{"compound": "perovskite YRuO₃ (100)", "system": "slab thickness = 11.6 Å", "method": "r²SCAN", "EA [eV]": 4.26}
{"compound": "LaNi2Al5", "space_group": "Immm", "system": "Cu substituting for Ni, 1 in 8", "method": "HSE", "substitution energy E_sub [eV]": 0.99}
{"compound": "AlIn2Se3", "space_group": "P1", "system": "sheet, 2 layers", "method": "HSE06+D3", "average nearest-neighbor distance ⟨dNN⟩ [Å]": 2.492, "vertical height h between the lowest and highest atoms [Å]": 13.71, "mean spacing of neighbouring layers [Å]": 8.547}
{"compound": "GeBi₂Te₄", "space_group": "#166", "system": "Rh(Ge) defect, sublattice concentration 1/4", "method": "LDA", "remark": "doubtful: it includes the strain energy of another functional's geometry", "substitution energy E_sub [eV]": 0.35}
{"compound": "LaBiO₂IBr", "space_group": "#44", "method": "TASK", "optical absorption threshold at 10 per micron [eV]": 4.309, "R(589 nm) [%]": 13.92, "real refractive index (589 nm)": 2.190, "extinction coefficient at 589 nm": 0.000, "real refractive index (193 nm)": 2.435, "extinction coefficient at 193 nm": 1.585}
{"compound": "D019 trinickel aluminide", "system": "neutral Va(Ni) defect, 24 atoms per supercell", "method": "GGA-PBEsol", "remark": "doubtful", "net spin magnetic moment per cell [μB]": 2.424}
{"compound": "ScNi2Zn", "space_group": "P4/mmm", "system": "(110) surface, 8.8 Å film", "method": "MACE-MPA-0 (machine-learned potential)", "surface energy per unit area [J m⁻²]": 1.17}
{"compound": "Sc2ZrN2", "space_group": "R-3m", "system": "(11-20) surface, 6.4 Å film", "method": "r²SCAN", "average nearest-neighbor distance ⟨dNN⟩ [Å]": 2.109, "geometric slab thickness excluding atomic radii [Å]": 4.881, "minimum distance between any two atoms [Å]": 2.012}
{"compound": "CrWN₂ (112̄0)", "space_group": "#160", "system": "slab thickness = 7.1 Å", "method": "GGA-PBEsol", "remark": "not the ground state; doubtful", "net magnetization [μB per atom]": 0.08}
{"compound": "Zr₃MoRu₂Si₃", "space_group": "#38", "method": "MACE-MPA-0 (machine-learned potential)", "compression modulus [GPa]": 195}
{"compound": "yttrium monoxide", "space_group": "#166", "system": "neutral Va(Y) defect (6-fold site), Y-rich environment, 28 atoms per supercell", "method": "PET-OMat-S (machine-learned potential)", "E_form [eV]": 4.95}
{"compound": "BaBePH (112̄0)", "space_group": "#156", "system": "slab thickness = 17.9 Å", "method": "GGA-PBEsol", "EA [eV]": 2.42}
{"compound": "Mo₃ReS₄Se₄", "space_group": "#44", "system": "W(Mo) defect (next to 4 S and 2 Se), sublattice concentration 1/6", "method": "HSE", "remark": "doubtful: it includes the strain energy of another functional's geometry", "substitution energy E_sub [eV]": 0.26}
{"compound": "Fe2TlS2", "space_group": "I4/mmm", "system": "neutral H interstitial, 25-atom cell, from the pure elements", "method": "r²SCAN+SOC", "E_form [eV]": 1.06}
{"compound": "K₂NaCrF₆", "space_group": "#225", "method": "HISS", "largest on-site spin moment [μB]": 2.583}
{"compound": "Sc₂MoO₆ (001)", "space_group": "#136", "system": "slab thickness = 9.3 Å", "method": "GGA-PBEsol", "computed electronic band gap [eV]": 1.84}
{"compound": "barium trisulfide (100)", "space_group": "#41", "system": "slab thickness = 6.8 Å", "method": "LDA", "remark": "doubtful: it includes the strain energy of another functional's geometry", "surface energy per unit area [J m⁻²]": 0.35}
{"compound": "MgAl2O4", "space_group": "Cmcm", "system": "Re substituting for Mg, 1 in 6", "method": "HSE", "computed largest energy gap near the Fermi level [eV]": 3.423, "computed E_gap (HOMO-LUMO) [eV]": 2.459, "net spin magnetic moment per cell [μB]": 1, "largest on-site spin moment [μB]": 0.625}
{"compound": "MgCu₂SiSe₄ (100)", "space_group": "#121", "system": "slab thickness = 8.5 Å", "method": "GAM", "remark": "doubtful: the cells may differ in a second way, such as a distortion that only some of them made, so their differences needn't come from the stated change", "EA [eV]": 4.45}
{"compound": "CaPdAs₂", "space_group": "#11", "system": "Ga(As) defect (4-fold site), sublattice concentration 1/16", "method": "optB88-vdW", "electronic DOS in a window of about ±0.4 eV centered on the Fermi energy [states/eV per atom]": 0.355}
{"compound": "TaWSi₄", "space_group": "#123", "method": "r²SCAN", "volume [Å³ per atom]": 13.9}
{"compound": "Ti₂PdCu₂Zn₂", "space_group": "#166", "method": "PET-OMat-S (machine-learned potential)", "compression modulus [GPa]": 123}
{"compound": "Y2Rh3Si", "space_group": "P63/mmc", "system": "neutral Rh vacancy, 36-atom cell, from the pure elements", "method": "GGA-PBEsol", "E_form [eV]": 2.63}
{"compound": "Ba₄InGa₃Bi₄", "space_group": "#156", "method": "LDA", "remark": "doubtful: it includes the strain energy of another functional's geometry", "mixing energy relative to BaGaBi and BaInBi in the P3m1 structure [meV/atom]": 3.471}
{"compound": "ordered PbS₀.₄Te₀.₆", "space_group": "#166", "system": "Na(Pb) defect (site 1 of 3), sublattice concentration 1/20", "method": "HSE", "computed largest energy gap near the Fermi level [eV]": 0.931, "computed E_gap (HOMO-LUMO) [eV]": 0.000}
{"compound": "zincblende gallium(III) arsenide", "system": "Ti(Ga) defect, sublattice concentration 1/16", "method": "HSE", "computed E_gap (HOMO-LUMO) [eV]": 0.732, "net spin magnetic moment per cell [μB]": 1, "largest on-site spin moment [μB]": 0.862}
{"compound": "WPd4", "space_group": "I4/m", "system": "(001) surface, 7.6 Å film", "method": "r²SCAN", "surface energy per unit area [J m⁻²]": 2.26}
{"compound": "Ca₂IrCuN", "space_group": "#123", "method": "LDA", "electronic DOS in a window of about ±0.4 eV centered on the Fermi energy [states/eV per atom]": 0.361}
{"compound": "NaGaTe₂", "space_group": "#12", "method": "LDA", "electronic DOS in a window of about ±0.4 eV centered on the Fermi energy [states/eV per atom]": 0.433}
{"compound": "In3GaP4", "space_group": "R3m", "system": "Se substituting for P (site 4 of 8), 1 in 24", "method": "SG4", "remark": "doubtful: it includes the strain energy of another functional's geometry", "substitution energy E_sub [eV]": 0.20}
{"compound": "Ga₇AlTe₄Se₄", "space_group": "#156", "system": "Pb(Ga) defect (site 5 of 7), sublattice concentration 1/21", "method": "LDA", "remark": "doubtful: it includes the strain energy of another functional's geometry", "substitution energy E_sub [eV]": 1.44}
{"compound": "SrWO4", "space_group": "C2/c", "system": "Cd substituting for W, 1 in 4", "method": "HSE", "computed E_gap (HOMO-LUMO) [eV]": 2.826, "net spin magnetic moment per cell [μB]": 4, "largest on-site spin moment [μB]": 0.874}